{"formula": "As substituting for one Ru atom in the top layer of the Al/Ru-terminated RuAl(110) surface", "xc": "rev-vdW-DF2", "perpendicular height of arsenic measured from the outermost atoms of the clean surface [Å]": 0.03, "distance of As from the ideal lattice position [Å]": 0.05, "nearest As–Al separation [Å]": 2.71, "nearest As–Ru separation [Å]": 2.91, "q_Bader(As) [e]": -0.95, "greatest distance moved by a host atom [Å]": 0.18}